| compound | space group | case | theory | remark | result |
|---|---|---|---|---|---|
| ZrTiV2N4 | P2/m | +2.4% biaxial strain in the (001) plane, other dimensions held | r2SCAN meta-GGA | doubtful | D(E) averaged from about 0.2 eV below to about 0.2 eV above EF 0.570 states/eV per atom; E_strain 22.17 meV atom⁻¹; mean biaxial stress (tension positive) 14.80 GPa |
| AgAu4In | P-6m2 | - | GGA-PBEsol | - | atomic volume 18 Å³ per atom |
| W3VS5Se3 | P3m1, #156 | - | HSE06 hybrid DFT | - | largest local spin magnetic moment μ_spin 1.183 Bohr magnetons |
| In5GaN6 | Cm, #8 | - | GGA-PBEsol | - | cell length a 12.77 Å; length of lattice vector b 3.466 Å; unit cell dimension c 8.233 Å; mass density 6.862 g/cm^3; avg. NN distance rNN 2.080 Å; angle β between the conventional lattice vectors a and c 104.9 ° |